Compound	Case	Method	Remark	Result
silicon dangling bond back-bonded to three silicon atoms near the interface of Al₂O₃ with Si(001)	0.5 Å into the Si from interface 2, the lower (001) face of Si against Al2O3, total charge 0, reaction: Si• + H2O → Si-OH + H	HSE06	one path at one site in one model; the released atom ends up bonded, not free; an end point may not be fully relaxed; not checked against measurements	energy of the transition state relative to the neutral dangling bond alone and H2O in the gas 0.92 eV
Si dangling bond backed by three Si atoms near the interface of SiO₂ on Si₀.₇₅Ge₀.₂₅(001) under strain to Si	0.8 Å into the Si0.75Ge0.25 from interface 2, total charge 0, reaction: Si• + H2O → Si-OH + H	HSE06	one path at one site in one model; the bonds that change differ from those named; the released atom ends up bonded, not free; not checked against measurements	energy of the transition state relative to the neutral dangling bond alone and H2O in the gas 1.05 eV; energy of the final state relative to the neutral dangling bond alone and H2O in the gas 0.13 eV
silicon dangling bond with two O back-bonds and one Si back-bond near the SiO₂/Si(001) interface (model no. 2)	0.9 Å into the amorphous SiO2 from interface 1, total charge 0, reaction: Si• + H2O → Si-OH + H	LC-ωPBE	one path at one site in one model; the bonds that change differ from those named; not checked against measurements	energy of the transition state relative to the neutral dangling bond alone and H2O in the gas 0.78 eV; energy of the final state relative to the neutral dangling bond alone and H2O in the gas -0.22 eV
near-interface trivalent germanium (two Ge back bonds, one O back bond), GeO₂ on Ge(001)	0.9 Å into the Ge from interface 1, total charge 0, reaction: Ge• + H2O → Ge-OH + H	HISS	one path at one site in one model; the released atom ends up bonded, not free; an end point may not be fully relaxed; more than one step, with one saddle converged; not checked against measurements	energy of the transition state relative to the neutral dangling bond alone and H2O in the gas 2.00 eV